1. bare monoclinic HfO2(-111), surface O atom (bonded to 2 Hf, and to Si of the adsorbate; 0.2 Å above the adsorbate-free surface's top heavy atom) beside the adsorbed product of the step SiCl4 → SiCl3* + Cl*, coverage 0.76 per nm²: r2SCAN+rVV10 (remark: the product may have lower forms) shortest bond length O-Hf 2.25 Å, longest bond length O-Hf 2.29 Å, bond length O-Si (to the adsorbate) 1.60 Å